First-principles data

Task: estimate the PET-OMAD-S (machine-learned potential) result for Ca3In2Ge4 (space group C2/m).
Answer: volume 23.7 Å³/atom